Computed values

Compound  Space group  Functional  States at the Fermi level [per eV per atom]
Na3Ce3SnS8  R-3m  r2SCAN+rVV10  0.65
ytterbium iridium germanide YbIrGe3  I4mm, no. 107  DFT (r2SCAN)  0.44
CsCl-type RhIn  Pm-3m  DFT (r2SCAN)  0.64
MnCoIrGa intermetallic  F-43m, no. 216  DFT (r2SCAN)  0.29
scandium tantalum nitride ScTaN2  P63/mmc, no. 194  DFT (r2SCAN)  0.007
calcium rhodium palladium antimonide Ca2Rh4PdSb3  P-4m2, no. 115  DFT (r2SCAN)  0.67
Y3Ni4 intermetallic  Cmcm, no. 63  DFT (r2SCAN)  0.70
Mg3Pt12Zn intermetallic  P4/mmm, no. 123  DFT (r2SCAN)  0.92
CeRh3 intermetallic  Pm-3m, no. 221  DFT (r2SCAN)  0.78
Ta2MnCoIr2Zn2  P-4m2, no. 115  DFT (r2SCAN)  0.30
calcium platinum phosphide CaPt5P  P4/mmm, no. 123  DFT (r2SCAN)  0.33
BaGa3Sn intermetallic  I4mm, no. 107  DFT (r2SCAN)  0.23
La2Pd4In3 intermetallic  Cmce, no. 64  DFT (r2SCAN)  0.63
scandium selenide Sc3Se4  C2/m, no. 12  DFT (r2SCAN)  0.34
MgGeP  R-3m, no. 166  DFT (r2SCAN)  0.041
Hf4SiC2P  P-6m2, no. 187  DFT (r2SCAN)  0.31
ScIn4 intermetallic  I4/m, no. 87  DFT (r2SCAN)  0.71
strontium gallium silicide Sr2Ga7Si  P-4m2, no. 115  DFT (r2SCAN)  0.20
TaNb14W intermetallic  Cmmm, no. 65  DFT (r2SCAN)  1.28
Ce2Zn17 intermetallic  P63/mmc, no. 194  DFT (r2SCAN)  0.34
Y3Mg3PdZn2  P-62m  DFT (r2SCAN)  1.03
SrNi5Si3  Cmcm  DFT (r2SCAN)  0.44
CoZn6 intermetallic  Cmmm, no. 65  DFT (r2SCAN)  0.29
yttrium nickel rhodium oxide Y2NiRhO6  P21/c, no. 14  r2SCAN+U  0.14
lanthanum nickel phosphide La2Ni12P7  P-6, no. 174  DFT (r2SCAN)  0.44
tantalum selenide TaSe3  P21/m, no. 11  r2SCAN+rVV10  0.24
barium platinum zinc arsenide Ba2Pt4ZnAs3  P-4m2, no. 115  DFT (r2SCAN)  0.47
Ca2Ag3Zn4Al intermetallic  P-4m2, no. 115  DFT (r2SCAN)  0.46
cerium platinum germanide CePtGe  Pmmn, no. 59  DFT (r2SCAN)  0.78
La3MgAl  Cmcm  DFT (r2SCAN)  0.68
Sr2AuSn6  Amm2  DFT (r2SCAN)  0.36
Sr2InGa4Al3 intermetallic  P-4m2, no. 115  DFT (r2SCAN)  0.21